{"compound": "SrTiO3 (amorphous)", "system": "reaction Sr-O + H2O → Sr-OH + H-O of one molecule with one Sr-O bond, site: one bond selected for low TS energy, length: 2.63 Å, attacked Sr neighbours: 7 O, leaving O neighbours: 1 Ti + 3 Sr, angles to the bond at O: 90°, 118°, 145°", "method": "PBE0-D3(BJ) on r2SCAN+rVV10 geometries", "remark": "a learned potential made the glass", "theoretical HOMO–LUMO gap at Γ of the initial molecule-free cell [eV]": 5.50, "theoretical cell bandgap at the Γ point with the molecule adjacent, prior to reaction [eV]": 5.47}
{"compound": "GeO2 (amorphous)", "system": "reaction Ge-O + H2 → Ge-H + H-O of one molecule with one Ge-O bond, at one 1.77 Å bond selected for low transition-state and product energies, attacked Ge coordinated by 4 O, leaving O by 2 Ge, Ge–O–Ge angle 114°", "method": "PBE0-D3(BJ) on r2SCAN+rVV10 geometries", "remark": "a learned potential made the glass", "theoretical HOMO–LUMO gap at Γ of the initial molecule-free cell [eV]": 5.71, "theoretical cell bandgap at the Γ point with the molecule adjacent, prior to reaction [eV]": 5.74}
{"compound": "BPSG oxide with atomic ratios B/Si = 3/14 and P/Si = 2/14 (simulation cell Si28B6P4O75)", "system": "reaction P=O + HF → P(F)-OH of one molecule with one P=O bond, at a 1.45 Å bond chosen as representative, where the P under attack has four O neighbors at 1.45, 1.54, 1.57 and 1.60 Å and the O of the double bond is bonded to 1 P", "method": "PBE0-D3(BJ) on r2SCAN+rVV10 geometries", "remark": "the glass is a bond-switching model", "theoretical HOMO–LUMO gap at Γ of the initial molecule-free cell [eV]": 7.78, "theoretical cell bandgap at the Γ point with the molecule adjacent, prior to reaction [eV]": 7.84, "theoretical Γ–Γ gap of the periodic cell in the product configuration [eV]": 7.76}
{"compound": "SiO2 glass with six Si atoms per OH group (represented by Si36O75H6)", "system": "reaction Si-O + H2O → Si-OH + H-O of one molecule with one Si-O bond, for one representative 1.61 Å Si–O bond, attacked Si coordinated by 4 O, leaving O by 2 Si, Si–O–Si angle 171°", "method": "PBE0-D3(BJ) on r2SCAN+rVV10 geometries", "remark": "the glass is a bond-switching model", "theoretical HOMO–LUMO gap at Γ of the initial molecule-free cell [eV]": 8.32, "theoretical cell bandgap at the Γ point with the molecule adjacent, prior to reaction [eV]": 8.10, "theoretical supercell bandgap at the Γ point in the transition state [eV]": 8.13, "theoretical Γ–Γ gap of the periodic cell in the product configuration [eV]": 8.21}
{"compound": "hydrogenated amorphous silicon nitride (SiN:H) with 20% H (modelled as Si44N62H26)", "system": "reaction Si-H + NH3 → Si-NH2 + H2 of one molecule with one Si-H bond, at one 1.48 Å bond picked for a low transition state, with the attacked Si bonded to H at 1.48, N at 1.78, N at 1.81 and N at 1.82 Å, and the leaving H to 1 Si", "method": "PBE0-D3(BJ) on r2SCAN+rVV10 geometries", "remark": "the glass is a bond-switching model", "theoretical HOMO–LUMO gap at Γ of the initial molecule-free cell [eV]": 5.20, "theoretical cell bandgap at the Γ point with the molecule adjacent, prior to reaction [eV]": 5.19, "theoretical supercell bandgap at the Γ point in the transition state [eV]": 4.65, "theoretical Γ–Γ gap of the periodic cell in the product configuration [eV]": 5.21}
{"compound": "SiO2 (amorphous)", "system": "reaction Si-O + H2S → Si-SH + H-O of one molecule with one Si-O bond, for one representative 1.62 Å Si–O bond, attacked Si coordinated by 4 O, leaving O by 2 Si, Si–O–Si angle 128°", "method": "PBE0-D3(BJ) on r2SCAN+rVV10 geometries", "remark": "a learned potential made the glass", "theoretical HOMO–LUMO gap at Γ of the initial molecule-free cell [eV]": 8.25, "theoretical cell bandgap at the Γ point with the molecule adjacent, prior to reaction [eV]": 6.12, "theoretical supercell bandgap at the Γ point in the transition state [eV]": 6.74, "theoretical Γ–Γ gap of the periodic cell in the product configuration [eV]": 6.50}
{"compound": "hydrogenated a-SiCN containing 21 atom % H (Si46N32C26H28 supercell)", "system": "reaction Si-N + NH3 → Si-NH2 + H-N of one molecule with one Si-N bond, at one 1.79 Å bond picked for a low transition state and for a low product, with the attacked Si bonded to 1 H and 3 N, and the leaving N to 3 Si at angles of 89° and 120° to the bond", "method": "PBE0-D3(BJ) on r2SCAN+rVV10 geometries", "remark": "the glass is a bond-switching model; this glass's gap and easiest reactions may be those of defects; the molecule falls apart with next to no barrier", "theoretical Γ–Γ gap of the periodic cell in the product configuration [eV]": 3.30}
{"compound": "Si52N56H16 model of Si-rich a-SiN:H with 13% hydrogen content", "system": "reaction Si-N + H2O → Si-OH + H-N of one molecule with one Si-N bond, at a typical 1.71 Å bond making Si–N–Si angles of 105° and 117°, target Si bonded to 4 N, leaving N to 3 Si", "method": "PBE0-D3(BJ) on r2SCAN+rVV10 geometries", "remark": "the glass is a bond-switching model", "theoretical HOMO–LUMO gap at Γ of the initial molecule-free cell [eV]": 3.99, "theoretical cell bandgap at the Γ point with the molecule adjacent, prior to reaction [eV]": 4.00}
{"compound": "non-crystalline sp² BN", "system": "reaction B-N + H2 → B-H + H-N of one molecule with one B-N bond, at a typical 1.46 Å bond making B–N–B angles of 119° and 129°, target B bonded to 3 N, leaving N to 3 B", "method": "PBE0-D3(BJ) on r2SCAN+rVV10 geometries", "remark": "the glass is a bond-switching model", "theoretical HOMO–LUMO gap at Γ of the initial molecule-free cell [eV]": 4.03, "theoretical cell bandgap at the Γ point with the molecule adjacent, prior to reaction [eV]": 4.03}
{"compound": "amorphous HfAl2O5", "system": "reaction Al-O + HF → Al-F + H-O of one molecule with one Al-O bond, at one 1.82 Å bond picked as typical, with the attacked Al bonded to 5 O, and the leaving O to 3 Al at angles of 98° and 132° to the bond", "method": "PBE0-D3(BJ) on r2SCAN+rVV10 geometries", "remark": "a learned potential made the glass", "theoretical HOMO–LUMO gap at Γ of the initial molecule-free cell [eV]": 6.57}
{"compound": "a-SiOₓ (x = 1.5, Si44O66 model)", "system": "reaction Si-Si + HF → Si-F + H-Si of one molecule with one Si-Si bond, for a typical Si–Si bond of 2.32 Å, with 3 O and 1 Si neighbors on the attacked atom and 2 O and 2 Si on the leaving atom, whose other bonds make angles of 97°, 109° and 130° with this bond", "method": "r2SCAN+rVV10", "remark": "the glass is a bond-switching model", "theoretical HOMO–LUMO gap at Γ of the initial molecule-free cell [eV]": 3.39, "theoretical cell bandgap at the Γ point with the molecule adjacent, prior to reaction [eV]": 3.34, "theoretical Γ–Γ gap of the periodic cell in the product configuration [eV]": 3.48}
{"compound": "organosilicate glass (SiCOH) with CH3/Si = 2/3 (Si27C18O45H54 model)", "system": "reaction Si-O + NH3 → Si-NH2 + H-O of one molecule with one Si-O bond, for one representative 1.61 Å Si–O bond, attacked Si coordinated by 4 O, leaving O by 2 Si, Si–O–Si angle 145°", "method": "r2SCAN+rVV10", "remark": "the glass is a bond-switching model", "theoretical HOMO–LUMO gap at Γ of the initial molecule-free cell [eV]": 6.12, "theoretical cell bandgap at the Γ point with the molecule adjacent, prior to reaction [eV]": 5.05, "theoretical supercell bandgap at the Γ point in the transition state [eV]": 5.47, "theoretical Γ–Γ gap of the periodic cell in the product configuration [eV]": 5.71}
{"compound": "ZrSiO4 (amorphous)", "system": "reaction Si-O + H2O → Si-OH + H-O of one molecule with one Si-O bond, reaction at Si in 4-fold O coordination, cleaving a representative 1.64 Å bond to O that is linked to 1 Si and 2 Zr at 113° and 132° to the cleaved bond", "method": "PBE0-D3(BJ) on r2SCAN+rVV10 geometries", "remark": "a learned potential made the glass", "theoretical HOMO–LUMO gap at Γ of the initial molecule-free cell [eV]": 6.17, "theoretical cell bandgap at the Γ point with the molecule adjacent, prior to reaction [eV]": 6.24, "theoretical Γ–Γ gap of the periodic cell in the product configuration [eV]": 6.08}
{"compound": "AlN (amorphous)", "system": "reaction Al-N + H2O → Al-OH + H-N of one molecule with one Al-N bond, at one 1.86 Å bond picked for a low product, with the attacked Al bonded to 4 N, and the leaving N to 4 Al at angles of 94°, 101° and 139° to the bond", "method": "PBE0-D3(BJ) on r2SCAN+rVV10 geometries", "remark": "a learned potential made the glass; the molecule falls apart with no barrier; the attacked bond doesn't fully break", "theoretical Γ–Γ gap of the periodic cell in the product configuration [eV]": 4.66}
{"compound": "Y2O3 (amorphous)", "system": "reaction Y-O + H2O → Y-OH + H-O of one molecule with one Y-O bond, one site picked for a low TS, d(Y–O) = 3.91 Å, CN(attacked Y) = 5 O, CN(leaving O) = 3 Y, ∠Y–O–Y = 81°, 89°, 136° to the bond", "method": "PBE0-D3(BJ) on r2SCAN+rVV10 geometries", "remark": "a learned potential made the glass", "theoretical HOMO–LUMO gap at Γ of the initial molecule-free cell [eV]": 5.98}
{"compound": "amorphous MgAl2O4", "system": "reaction Al-O + H2O → Al-OH + H-O of one molecule with one Al-O bond, at one 1.83 Å bond picked for a low transition state, with the attacked Al bonded to 4 O, and the leaving O to 3 Al at angles of 112° and 131° to the bond", "method": "PBE0-D3(BJ) on r2SCAN+rVV10 geometries", "remark": "a learned potential made the glass", "theoretical HOMO–LUMO gap at Γ of the initial molecule-free cell [eV]": 5.84, "theoretical cell bandgap at the Γ point with the molecule adjacent, prior to reaction [eV]": 5.92, "theoretical supercell bandgap at the Γ point in the transition state [eV]": 5.93, "theoretical Γ–Γ gap of the periodic cell in the product configuration [eV]": 5.96}